| Formula | Case | Functional | Remark | Apparent activation energy relative to the gas-phase reactant [eV] |
|---|---|---|---|---|
| Mo(C6H6)2* → Mo(C6H6)* + C6H6* on NH/Mo(110) (NH precoverage = 4.6 nm⁻²) | in-plane cell area 1.75 nm² | r2SCAN+rVV10//rev-vdW-DF2 | the same calculation in rev-vdW-DF2 missed its lab check on clean surfaces' barriers; any barrier to entering the layer is left out; the saddle is mainly another motion than the bond's breaking | -0.43 |
| the reaction Ir(MeCp)(chd)* → Ir(cyclo[CH2CHCHCHCHCH])(MeCp)* + H* on Ir(111) precovered with 3.7 NH per nm² | 1.61 nm² cell, chd: 1,3-cyclohexadiene | RPBE//rev-vdW-DF2 | the barrier may be too high, as the path starts above the reactants' lowest state; the layer rearranges into a higher form than its reference, and a lower one may exist; the search may have missed a lower arrangement of the layer | 2.04 |
| reaction Ru(PhEt)(chd)* → Ru(PhEt)* + chd* on Ru(10-15) | PhEt: ethylbenzene, chd: 1,3-cyclohexadiene | RPBE//rev-vdW-DF2 | - | -1.77 |
| the reaction Rh(acac)(cod)* → Rh(CH3C(O)CHC(CH2)O)(cod)* + H* on Rh(111) precovered with 5.1 H per nm² | 1.57 nm² cell, acac: acetylacetonate, cod: 1,5-cyclooctadiene | RPBE//rev-vdW-DF2 | any barrier to entering the layer is left out | 1.23 |